Calculated properties

the first transition state in the aqueous cleavage of the Si-O bond of Si(NHSiH3)2(OH)-OSiH3 (a cluster model of silicon oxynitride) by HF2⁻, 3 further explicit waters, etchant at 1 mol/L, associative path; at this point: Si-F forms by ωB97M-V/SMD//B3LYP-D4 => Si-O Wiberg bond order (bond to the leaving group) 0.62, intrinsic atomic orbital charge on the central Si 1.81 e, intrinsic atomic orbital charge on the leaving O -1.01 e, Si-F Wiberg bond order (forming bond) 0.18
first intermediate on the reaction profile for Si-O bond breaking in water with HF as the etchant (SiO2 represented by the Si(OSiH3)2Cl-OSiH3 cluster), 3 further explicit waters, etchant at 1 mol/L, associative path; at this point: adduct by ωB97M-V/SMD//B3LYP-D4 => Si-O Wiberg bond order (bond to the leaving group) 0.72, intrinsic atomic orbital charge on the central Si 1.81 e, intrinsic atomic orbital charge on the leaving O -1.01 e, Si-F Wiberg bond order (new bond) 0.45